Compound	Symmetry	Method	Remark	Result
HgGa2SeTe3	P1	r²SCAN+rVV10	doubtful: it includes the strain energy of another functional's geometry	E_form -0.40 eV per atom
CN3TiW3	P-6m2, hexagonal	PET-OMAD-S (machine-learned potential)	without LO-TO splitting	ω_max(Γ) 676 cm-1
F6HgMgNa2	R3, rhombohedral	r2SCAN meta-GGA	-	unit-cell edge length a 5.618 Å; c 14.53 Å; density ρ 4.827 g cm⁻³; mean nearest-neighbour distance 2.072 Å; min. Na–1NN distance 2.220 Å; distance from sodium to the furthest atom in its first coordination sphere 2.374 Å
CdZn5S5Se	P3m1	DFT (PBEsol)	-	bulk modulus 72 GPa